| Crystal | Symmetry | Case | Method | Result |
|---|---|---|---|---|
| cubic nickel ditelluride | #205 | - | r²SCAN | largest atomic moment 0.84 μB; magnetisation 0.00 T; size of the spin polarisation at Fermi level 0.00 %; lead of parallel spins over the best other order -31 meV per magnetic atom |
| trigonal AlSi2Te | #164 | - | r²SCAN+D4 | density 3.46 g/cm³; energy above competing phases 8 meV/atom |
| orthorhombic SnSr2Se5 | #18 | - | r²SCAN+rVV10 | formation energy -1.39 eV/atom |
| monoclinic Ag5YTe4 | #13 | - | DD-r²SCANH with spin-orbit coupling | excess of the least direct gap over the band gap by DD-r2SCANH 0.00 eV |
| MgBe4TeSe4 | P21 | - | r²SCAN+rVV10 | volume 19.7 Å³/atom |
| SrGa2SeS3 | Fddd | - | r²SCAN | electron mass in the lightest direction 0.43 mₑ; electron mass in the heaviest direction 1.92 mₑ; electrons' distance to the next band at their edge 0.37 eV; electrons' least distance to the next band, among the states near their edge 0.28 eV; distance from the electrons' edge to the other spin's 0.00 eV; hole mass in the lightest direction 0.58 mₑ |
| hexagonal NbSb | #194 | - | r²SCAN | formation energy -0.20 eV/atom |
| Ta2Ru3Hg2 | I4/mmm | - | r²SCAN | formation energy -0.21 eV/atom |
| TiVAl2 | I4/mmm | (213) surface | GGA-PBEsol | work function 4.15 eV |
| orthorhombic Pd4Mg | #65 | - | r²SCAN | density 9.90 g/cm³; energy above competing phases 2 meV/atom; cohesive energy 4.01 eV/atom; states at Fermi level 1.01 per eV per atom |
| Bi2MgO6 | P42/mnm | - | r²SCAN+rVV10 | shear modulus 70 GPa; Young's modulus 181 GPa |
| tetragonal Mg6AsPN2 | #121 | - | r²SCAN+rVV10 | net magnetic moment 0.00 μB/atom |
| tetragonal Pd4La3Se | #123 | - | r²SCAN | bulk modulus 79 GPa |
| rhombohedral Mo2NbNi6SbO17 | #146 | - | r²SCAN+U+rVV10 | volume 11.7 Å³/atom |
| tetragonal HgBe12Ni16KSe4 | #123 | - | r²SCAN | formation energy -0.45 eV/atom |
| cubic GaNi3 (111) | #221 | - | r²SCAN | work function 4.81 eV |